Computed values

| Crystal | System | Functional | Remark | Energy of the initial state relative to the neutral site alone and NH3 in the gas [eV] | Energy of the transition state relative to the neutral site alone and NH3 in the gas [eV] | Energy of the final state relative to the neutral site alone and NH3 in the gas [eV] |
|---|---|---|---|---|---|---|
| V_O near the interface of m-HfO2 (001) over amorphous SiO2 | 6.0 Å into the amorphous SiO2 from interface 1, total charge 0, reaction: Si-Si + NH3 → Si-NH2 + H-Si | RPBE | one path at one site in one model; not checked against measurements | 0.72 | 2.60 | 0.56 |